DFT results

Compound; Symmetry; experiment; Functional; Remark; Result
Rb8Zn4Ge4O15(O2); P21; -; derived from HSE06, and from the study of self-trapping (r2SCAN, with the carrier's self-interaction removed), with any spin-orbit correction; -; calculated E_g (incl. any SOC shift) − STH level depth 1.69 eV
rhombohedral Cr2S3; -; ordered moment 1.82 μB (β, for Cr, 4.2 K, Cr III site); r²SCAN; the magnetic order is undecided; "maximum magnetic moment on an individual atom 2.65 μB; magnetisation μ_0M 0.00 T; FM stabilisation energy against the most favourable competing order -18.7 meV per magnetic atom"
Rb9Ca5GaBr10F10; I4; -; r2SCAN+rVV10; -; net magnetization 0.0 Bohr magnetons per atom
Al1 Si1 Ta1; Fdd2; -; r²SCAN; -; net magnetization 0.0 Bohr magnetons per atom